Calculated properties

r2SCAN ΔSCF on r2SCAN+rVV10 geometries gives a surface O atom (bonded to Zn, and to Zr of the adsorbate; 0.5 Å above the adsorbate-free surface's top heavy atom) beside the adsorbed product of the step O-H* + ZrCl4 → O-ZrCl3* + HCl on hydroxylated wurtzite ZnO(0001), with 5.6 bridging OH per nm² (coverage 0.92 per nm²) (remark: its lab check passed, but had no case like this; the slab has an unscreened polarization field; the product may have lower forms) a final-state (screening) part of the O 1s shift (relative to the substrate's own line) of 0.18 eV.